Calculated properties

Q: What does r2SCAN meta-GGA give for Pd2AgO3 [P-3m1, No. 164]?
A: The electron eff. mass (ab plane) is 0.56 m_e and the electron effective mass along the c axis is 1.2 m_e.